Calculated properties

[PBE] Ti2N2O in Cmc21, +1.2% shear strain between [100] and [001]: average nearest-neighbor distance = 1.859 Å, smallest first-neighbour distance of titanium = 1.826 Å, longest Ti bond length in the first coordination shell = 1.932 Å